PBE run on LaYAl2O6 (Imm2), +0.5% biaxial strain in the (001) plane finished: volume per atom = 10.9 Å³ per atom
revTPSS run on intermetallic CrFePtNi (Pmm2) (remark: doubtful: it includes the strain energy of another functional's geometry) finished: formation enthalpy = -0.09 eV per atom
PBE run on CdGe4Mg3O8 (Pm) finished: volume per atom = 15.1 Å³ per atom
PBE run on Hg2SSe (P3m1) finished: volume per atom = 28.9 Å³ per atom
PBEsol run on BaHfO6SrTi (Pmm2) finished: formation enthalpy = -3.31 eV per atom
HSE06 run on DyAlO3 (R-3c) finished: net spin moment = 1.00 μ_B/atom
r2SCAN run on Br2CdCl4Cs2Sn (I4/mmm) finished: ρ_calc = 3.965 g/cm3, average nearest-neighbor distance = 2.917 Å, lattice parameter a = 7.667 Å, unit-cell parameter c = 11.38 Å, average nearest-neighbor distance at the 6-coordinate Cd site = 2.679 Å
HSEsol run on VSeO5 (Pnma) finished: largest atomic spin magnetic moment = 0.868 μB
LDA run on Ag2Nb3S6Te (Amm2) finished: average DOS within approximately ±0.4 eV of the Fermi level = 0.398 states/eV per atom
r2SCAN run on intermetallic Cu2PdSn (P2_1/m), (001) in-plane biaxial strain of +1%, no out-of-plane cell relaxation finished: average DOS within approximately ±0.2 eV of the Fermi level = 0.343 states/eV per atom, E_strained − E_unstrained = 2.442 meV/atom, mean biaxial stress (tension positive) = 2.819 GPa
PBE+D3(BJ) run on SbBP2 (P-3m1), on the lattice of AlBP2 finished: average nearest-neighbor distance = 2.070 Å, mean distance between the Sb site and its first-shell neighbors = 2.188 Å
PBEsol run on GeO8Si3 (C2/m) finished: transverse elastic wave velocity in the polycrystal = 6.240 km s⁻¹, Debye temperature from elastic constants = 1019 K
HSE06@PBE run on gallium aluminum nitride GaAlN2 (P3m1), (0001)-plane biaxial strain: -1% finished: calculated energy gap = 4.26 eV
SevenNet-l3i5 (machine-learned potential) run on lithium bismuth selenide LiBiSe3 (R-3c) (remark: doubtful: it relaxed to a cell whose proportions differ from the given one's by over 8%; without LO-TO splitting) finished: highest optical phonon frequency at Γ = 335 cm-1
PBE+U run on potassium manganese nickel fluoride K2MnNiF7 (Imma) finished: largest atomic spin magnetic moment = 3.810 μB
PBEsol run on intermetallic WMo3 (P2/m), (001) in-plane biaxial strain of +1.5%, no out-of-plane cell relaxation finished: average nearest-neighbor distance = 2.718 Å, shortest Mo–neighbor distance in the first coordination shell = 2.715 Å, d_max from Mo to its first coordination shell = 2.761 Å